First-principles data

Au8 Mg2 Pd1 (space group C2/m, no. 12) | PET-OMAD-S (machine-learned potential) (remark: without LO-TO splitting) | highest Γ-point phonon frequency 247 1/cm
Cr1 Pd1 Pt1 Rh1 (space group P4mm, no. 99), vanadium at the Cr position, 1 in 8 | HSEsol | near-Fermi-level density of states (DOS, window half-width ≈ 0.4 eV) 0.508 states/eV per atom | spin polarization near the Fermi level 0.74 % | total spin moment m$_s$ of the cell 1.264 μB | highest spin moment of any atom 2.976 μB
Ag1 W6 (space group R$\bar{3}$, no. 148), (10$\bar{1}$0)-oriented surface, 10.3 Å film | HISS (remark: doubtful: it includes the strain energy of another functional's geometry) | surface energy σ 3.19 J m⁻²
In1 La1 Po2 (space group Amm2, no. 38), neutral antisite In on the La sublattice (In$_{La}$), 24-atom cell, from the pure elements | HSE06 (remark: doubtful: it includes the strain energy of another functional's geometry) | E$_{form}$ 4.09 eV
Ba1 O3 Sn1 (space group R$\bar{3}$, no. 148), (11$\bar{2}$0)-oriented surface, 8.5 Å film | r²SCAN+D3(BJ) | CBM depth below vacuum 2.74 eV; vs expt.: Ba1 O3 Sn1 (Pm-3m): electron affinity 3.91 eV
Ag2Ge4As5P (space group P1) | PBEsol | mixing enthalpy with respect to Cc AgGe$_2$P$_3$ and Cc AgGe$_2$As$_3$ 3.031 meV/atom
SnGe2Si9 (space group Cm), Pb substituting for Sn, 1 in 4 | WC (remark: doubtful: it includes the strain energy of another functional's geometry) | substitutional energy 0.81 eV
Nb2 Ru1 (space group P$\bar{3}$m1, no. 164), (10$\bar{1}$0)-oriented surface, 15.6 Å film | r2SCAN | calculated E$_g$ 0.00 eV
Fe1 Sb1 V1 (space group P6$_3$/mmc, no. 194) | BEEF-vdW | near-Fermi-level density of states (DOS, window half-width ≈ 0.2 eV) 1.342 states/eV per atom | spin polarization near the Fermi level 19.95 %
Cd3 Sc6 Si1 Zn2 (space group Amm2, no. 38) | MACE-MPA-0 (machine-learned potential) | G$_{VRH}$ 28.09 GPa | Young's modulus E in the Hill approximation 73.46 GPa | largest normal-mode wavenumber at the simulation cell's Brillouin-zone center 245.0 1/cm | mixing enthalpy with respect to Cmmm Sc$_6$Zn$_5$Si and Cmmm Sc$_6$Cd$_5$Si 21.16 meV/atom | Voigt-Reuss-Hill Poisson ratio ν$_{VRH}$ 0.307 | polycrystalline longitudinal elastic wave velocity v$_l$ 4.395 km s⁻¹
Ca1 Ga2 Ni2 (space group I4/mmm, no. 139) | MACE-MPA-0 (machine-learned potential) | ΔE$_f$ -0.39 eV per atom
O6 Pb2 Sn1 Ti1 (space group R3, no. 146) | r²SCAN0 | calculated largest E$_g$ near the Fermi energy 4.606 eV | calculated energy of the lowest unoccupied state relative to the highest occupied state 4.606 eV
scheelite-type BaWO$_4$ (space group I4$_1$/a, no. 88), Ru at the W position (Ru$_{W}$), 10% Ru | r2SCAN | total spin moment m$_s$ of the cell 2 μB | highest spin moment of any atom 0.926 μB
ordered AlP$_{0.5}$As$_{0.5}$ (space group R$\bar{3}$m, no. 166), (11$\bar{2}$0)-oriented surface, 5.4 Å film | LDA | work function 4.81 eV
Bi2 F8 Ni1 (space group C2/m, no. 12), 2D sheet, 1 layer | LDA+U (remark: not the ground state) | net spin moment 0.18 μB per atom
Sr3VSi2O8 (space group P-3m1), neutral Sr vacancy (6-fold site), 42-atom cell | r²SCAN+D3(BJ) | total spin moment m$_s$ of the cell 7 μB | highest spin moment of any atom 2.184 μB
MgY6Ru5 (space group C2/m), Fe substituting for Ru (site 3 of 3), 1 in 10 | MACE-MPA-0 (machine-learned potential) | substitutional energy 1.07 eV
Ba1 Pt1 Zn1 (space group P6$_3$/mmc, no. 194) | r2SCAN | ΔE$_f$ -0.73 eV per atom
Ca2 S4 Sn1 (space group Ama2, no. 40), neutral vacancy on the S sublattice (V$_{S}$) (site 3 of 3), 28-atom cell | HSE06 | calculated largest E$_g$ near the Fermi energy 2.955 eV | calculated energy of the lowest unoccupied state relative to the highest occupied state 2.955 eV; vs expt.: undoped Ca2 S4 Sn1 (orthorhombic): band gap 2.32 eV
ordered GaSe$_{0.5}$S$_{0.5}$ (space group R3m, no. 160), 2D sheet, 3 layers | r²SCAN+D3(BJ) | mean NN distance 2.393 Å | separation of the outermost nuclei along the surface normal 20.53 Å | average spacing between adjacent layers 7.933 Å
Co1 Cu1 Sn6 (space group R$\bar{3}$, no. 148), (10$\bar{1}$0)-oriented surface, 8.8 Å film | r2SCAN | work function 4.22 eV
In4 Sn1 (space group P4/nbm, no. 125), (001)-oriented surface, 13.1 Å film | HSE06 | work function 3.94 eV
Ag3 Al8 Y3 (space group C2/m, no. 12), Zn at the Al position (Zn$_{Al}$) (5-fold site), 1 in 16 | HSE06 | substitutional energy -0.11 eV
In8 Rh1 Sc2 (space group P4/mmm, no. 123), neutral vacancy on the In sublattice (V$_{In}$) (site 1 of 3), 33-atom cell, from the pure elements | PBEsol | E$_{form}$ 0.74 eV
V4N3, (100) film, about 8 Å thick, with Fe for the outermost V | r2SCAN (remark: doubtful) | net spin moment 0.87 μB per atom
Nb3Au (space group Pm-3n), Lu substituting for Nb, 1 in 24 | SOGGA11 (remark: doubtful: it includes the strain energy of another functional's geometry) | substitutional energy 0.21 eV
Ba1 O3 Ti1 (space group C222$_1$, no. 20), Ru at the Ti position (Ru$_{Ti}$) (site 1 of 2), 1 in 6 | PBEsol+U | total spin moment m$_s$ of the cell 2 μB | highest spin moment of any atom 1.335 μB
Ag1 La1 Pd1 Sn2 (space group P4/nmm, no. 129) | r2SCAN | V/N 23.5 Å3/atom
Cu4 Mg3 Zr1 (space group R$\bar{3}$m, no. 166), (10$\bar{1}$0)-oriented surface, 5.1 Å film | PBEsol (remark: doubtful: the cells may differ in a second way, such as a distortion that only some of them made, so their differences needn't come from the stated change) | near-Fermi-level density of states (DOS, window half-width ≈ 0.2 eV) 0.621 states/eV per atom
Co1 Pd1 Zr4 (space group P4/mcc, no. 124), (101)-oriented surface, 8.2 Å film | SG4 | near-Fermi-level density of states (DOS, window half-width ≈ 0.2 eV) 1.169 states/eV per atom
CoGa2Al6 (space group Immm), (001) surface, 6.2 Å film | r2SCAN | near-Fermi-level density of states (DOS, window half-width ≈ 0.2 eV) 0.340 states/eV per atom
ZrSnPtS6 (space group Cm), neutral Zr vacancy, 36-atom cell, from the pure elements | rVV10 | E$_{form}$ 7.30 eV